| Formula | Symmetry | System | Theory | Strain normal to the (001) plane [%] |
|---|---|---|---|---|
| Rb5AuI4 | #139 | (001)-plane biaxial strain: +1% | r2SCAN meta-GGA | -0.190 |